Simulation summary

- a free-standing (-111) film of 8 cation layers cut from monoclinic (P21/c) ZrO2, with 4 H2O taken up on each face per 44 Å² cell: r2SCAN on r2SCAN+rVV10 geometries (remark: not checked against measurements; some molecules are loosely bound and turn easily; sensitive to the arrangement of H) vacuum-level difference ΔE_vac between the two sides (absolute value) 0.06 eV
- amorphous In-Ga-Zn oxide (In:Ga:Zn = 1:4:1), Ga atom (neighbours O at 1.80, 1.81, 1.86 and 1.93 Å; nearest metal Ga at 2.98 Å), defect-free, quenched sample 2: LAK ΔSCF on r2SCAN geometries (remark: not checked against measurements; a learned potential made the glass) ΔE_B(Ga 2p) with respect to the pristine-film Ga average 0.01 eV
- Pca2_1 Hf0.5Zr0.5O2:(Y,Ce) with 6.25% Y and 3.12% Ce on the cation sublattice and 1.56% charge-compensating V_O on the O sublattice, fully relaxed Zr15Hf14Y2CeO63 supercell, one special quasi-random structure: r2SCAN (remark: not checked against measurements) direction-averaged optical permittivity 4.87
- bare Ru(0001) surface, acetone adsorbed, cell footprint 1.01 nm²: RPBE//r2SCAN+rVV10 (remark: not checked against measurements) adsorption energy for molecular (undissociated) adsorption, negative if favourable 0.26 eV
- β-Ga2O3, C substituting for O, charge -1, at a 3-fold site of O, Cs symmetry, local vibrational mode: the 2nd highest of 2: RPBE at r2SCAN's lattice (remark: its lab check passed, but had no case like this) vibrational frequency in the harmonic approximation 847 cm-1
- gas-phase reaction Ta(iBu)Cl4 → TaHCl4 + Me2C=CH2: transition-state theory on CCSD(T)//PBE0-D3(BJ) (remark: not checked against measurements; the saddle lies below the separated products) log10[k∞(200 °C)/s⁻¹] 3.0, log10[k∞(300 °C)/s⁻¹] 4.8, log10[k∞(400 °C)/s⁻¹] 6.0
- Ca-doped t-HfO2 (P42/nmc) with 3.12% cation substitution, 1.56% charge-compensating and 1.56% uncompensated O vacancies per O site, fully relaxed Hf31CaO62 supercell, one special quasi-random structure: LDA (remark: the same calculation in r2SCAN+rVV10 missed its lab check; the tetragonal cell is distorted, and is tetragonal only on average) ΔE vs. Pca2_1 42.3 meV per formula unit
- two-atom system of uncharged P and Fe in free space, pair energy minus the sum of the isolated-atom energies, lowest state found: scalar-relativistic Hartree-Fock (remark: not checked against measurements) potential energy of interaction with the atoms 1.8 Å apart 2.573 eV, potential energy of interaction with the atoms 2 Å apart 0.985 eV